The etch step (*Ge)SiI3 → *GeI + SiI2(g) (SiI2 leaving) on slab of Ge(111) whose top-layer atoms are each capped with one H (1.25 nm² cell) was studied in transition-state theory on HSE06-D3(BJ)//r2SCAN+rVV10 (remark: r2SCAN+rVV10 missed its lab check on barriers; the products lie above the transition state), where its log10 rate constant for passage through the transition state (s⁻¹, T = 25 °C) equals -11.9, its log10 rate constant for passage through the transition state (s⁻¹, T = 250 °C) equals -1.2 and its log10 rate constant for passage through the transition state (s⁻¹, T = 600 °C) equals 4.5.
The reaction O-ZnMe* + NH3 → O-Zn(NH2)* + CH4 (co-reactant's ligand exchange; following O-H* + ZnMe2 → O-ZnMe* + CH4; the grafted Zn is bonded to one O of the surface) on α-cristobalite SiO2(101) with 4.9 single silanols per nm² (1.63 nm² cell) was studied in transition-state theory on HSE06-D3(BJ)//r2SCAN+rVV10 with a ωB97M-V cluster correction (remark: r2SCAN+rVV10 missed its lab check on barriers), where its log10 of the first-order rate constant in s⁻¹ for barrier crossing from the adsorbed state at 400 °C equals 4.0.